{"formula": "wurtzite InN", "case": "Fe-for-In substitution (FeIn), on 1 of 18 sublattice sites", "xc": "PBEsol", "total magnetization of the cell [μB]": 4.927, "maximum site-projected spin moment [μB]": 3.646}